Simulation summary

rev-vdW-DF2 run on clean Re(0001) single-crystal surface, ordered monolayer of the thiol C6H6S (R-SH → RS* + ½ H2, R = phenyl), packing density 3.81 molecules/nm², 2 per supercell (remark: a ring has leant over, and binds through its carbons) finished: mean number of bonds to the surface = 5.5 per molecule, mean bond length from the molecule's C to the surface's Re = 2.43 Å, mean bond length from the molecule's S to the surface's Re = 2.52 Å
rev-vdW-DF2 run on clean Ta(110) single-crystal surface, ordered monolayer of the phosphonic acid C12H27O3P (R-PO(OH)2 → RPO3H* + ½ H2, R = dodecyl), packing density 3.72 molecules/nm², 2 per supercell finished: mean number of bonds to the surface = 3 per molecule
rev-vdW-DF2 run on H-capped Ge(111) (every first-layer Ge bearing a single H), ordered monolayer of the alkyne C8H6 (Ge-H* + R-C≡CH → Ge-CH=CHR*, R = phenyl), packing density 3.61 molecules/nm², 2 per supercell finished: mean number of bonds to the surface = 1 per molecule, mean bond length from the molecule's C to the surface's Ge = 1.96 Å
rev-vdW-DF2 run on clean Ir(111) single-crystal surface, ordered monolayer of the phosphonic acid C6H2F5O3P (R-PO(OH)2 → RPO3H* + ½ H2, R = pentafluorophenyl), packing density 3.14 molecules/nm², 2 per supercell finished: mean number of bonds to the surface = 2.5 per molecule, mean bond length from the molecule's O to the surface's Ir = 2.24 Å